[HSE06] orthorhombic Ba2PtCu [Amm2, orthorhombic]: calculated energy band gap = 0.00 eV
[PBEsol] monoclinic MgV2S2O4 [C2/m, monoclinic]: longitudinal wave speed c_L in a polycrystal = 5.350 km/s, polycrystalline shear wave velocity = 2.966 km/s, Debye temperature derived from elastic moduli = 392.7 K
[LDA] cubic NaCdIrH6 [F-43m, cubic], under 2.5 GPa pressure (remark: without LO-TO splitting): highest Γ-point phonon frequency = 2109 cm⁻¹
[HSE06] orthorhombic Ni5Sn [Cmmm, orthorhombic]: wavenumber of the lowest-lying optical phonon at the Brillouin zone centre (negative if imaginary) = 139.4 cm⁻¹
[PBEsol on HSE06 bands + SOC] CaMgSn [F-43m]: isotropically averaged electron mobility μ_e at 300 K = 208.9 cm²/(V s), 300 K hole mobility μ_p, avg. over crystal directions = 25.69 cm²/(V s)
[vdW-DF2] cubic RbLiSO4 [F-43m, cubic]: electron band mass = 0.60 m0
[rVV10] tetragonal In2PbF4 [I4/mmm, tetragonal]: hole conductivity effective mass (directional harmonic mean) = 1.962 m0, Hill-averaged shear modulus G_H = 14.75 GPa, E_Hill = 37.75 GPa, c11 = 50.73 GPa, c12 = 31.37 GPa
[PET-MAD-S 1.6+D3(BJ) (machine-learned potential)] hexagonal Rb2CdZnBi2 [P-6m2, hexagonal]: E_form = -0.37 eV per atom
[PBEsol] rhombohedral Al4P3As [R3m, rhombohedral], under 8 GPa pressure: volume = 19.4 A^3/atom
[PBEsol] orthorhombic Mo4Ir3Pt [Fmm2, orthorhombic]: E_form = -0.36 eV per atom
[HSE06] orthorhombic Rb4Li2BiSb [Amm2, orthorhombic], +1.5% [001] uniaxial strain: volume = 40.9 A^3/atom
[r²SCAN] tetragonal Zn3CoN [P4/mmm, tetragonal], +2% [001] uniaxial strain: volume = 12.5 A^3/atom
[HSE06] MnRu2Sb [R-3m]: calculated energy band gap = 0.00 eV
[DD-r²SCANH] rhombohedral InAl3As2Sb2 [R3m, rhombohedral], (0001) biaxial strain, ε = -3%: calculated energy band gap = 1.32 eV
[PBEsol] triclinic Ca2Sn3Al [P1, triclinic]: N(E) within ~0.4 eV of E_F = 0.479 states/eV per atom
[PBEsol] CrFeCoSn [F-43m] (remark: doubtful): bulk modulus = 168 GPa